## potassium lead hafnium telluride K2PbHfTe4 [P2/m], P = 1.5 GPa
PET-OMAD-S (machine-learned potential) results
remark: without LO-TO splitting
highest phonon wavenumber at q = 0 (without LO–TO splitting): 167 cm-1

## Ba-La-Pt compound BaLa2Pt [R3m]
DFT (PBEsol) results
remark: without LO-TO splitting
highest phonon wavenumber at q = 0 (without LO–TO splitting): 122 cm-1